Simulation summary

When orthorhombic Ti₆Cu₂Ag intermetallic (Fmmm, No. 69) (no spin) is calculated with r²SCAN+rVV10, the formation energy per atom is -0.07 eV per atom.
When PbYMn2O6 (Pmc21) is calculated with DFT-r2SCAN, the formation energy per atom is -2.36 eV per atom.